Computed values

Compound & Space group & Case & Functional & Thermal expansion anisotropy (α$_{max}$ − α$_{min}$ along the cell axes) from 300 K to 800 K in MD with a DFT-corrected potential [ppm/K] \\
\hline
BeV2O6 & I4/mmm & temperature: 800 & PET-OMAD corrected by PBEsol & 2.1 \\